DFT results

Task: estimate the DFT (r2SCAN) result for rutile germanium(IV) oxide.
Answer: a 4.411 Å, c lattice constant 2.870 Å, calculated density 6.223 g cm⁻³, average nearest-neighbor distance ⟨dNN⟩ 1.877 Å and average distance d_avg from Ge to the 6 nearest atoms 1.888 Å
When GeO2 (P42/mnm) is measured, a = 4.396, c = 2.863 Å (tetragonal) and the density is 6.239 g/cm³ (tetragonal, 298 K).